ZrCl4 adsorbed on α-cristobalite SiO2(101) with 4.9 single silanols per nm² (coverage 0.61 per nm², intact) was studied in CCSD(T)-corrected RPA+rSE//r²SCAN+rVV10 (remark: not checked against measurements), where its E_ads (negative for stable adsorption) equals -1.01 eV. Within ωB97M-V//r²SCAN+rVV10, OH adsorbed on Si(100)-(2×1), with one F on each dimer atom (coverage 0.85 per nm², intact) (remark: not checked against measurements; at best metastable, as a reacted form is lower in r2SCAN+rVV10; a bond of the surface opens) is found to have an E_ads (negative for stable adsorption) of -3.06 eV. Within HSE06-D3//r²SCAN+rVV10, BF3 adsorbed on the clean α-Al2O3(0001) surface (coverage 0.73 per nm², intact) (remark: not checked against measurements; partly dissociated, with a bond stretched by over 18%) is found to have an E_ads (negative for stable adsorption) of -1.63 eV. Within ωB97M-V//r²SCAN+rVV10, BCl3 adsorbate on a bare m-HfO2(-111) slab (coverage 0.76 per nm², intact) (remark: not checked against measurements) is found to have an E_ads (negative for stable adsorption) of -3.07 eV.